Calculated properties

thermal ALD of HfSi on Si-terminated HfSi(210) (axes b < c < a) from Hf(CH3)2Cp2, then SiH3CH3, doses: 10 Pa for 2 s then 100 Pa for 10 s, with 5 s purges
functional: a mean-field microkinetic model on r²SCAN+rVV10//rev-vdW-DF2 (worse than guessing on published processes)
remark: this model missed its lab check; the model has no sink for the precursor's carbon, so any that stays limits growth; no growth of HfSi, with solid SiC favoured; that may be false, as this functional puts deposition too far uphill
net Hf growth per cycle (100 °C): 0.00 atoms/nm²
net Si growth per cycle (100 °C): 0.00 atoms/nm²
net Hf growth per cycle (200 °C): 0.00 atoms/nm²
net Si growth per cycle (200 °C): 0.00 atoms/nm²
net Hf growth per cycle (300 °C): 0.00 atoms/nm²
net Si growth per cycle (300 °C): 0.00 atoms/nm²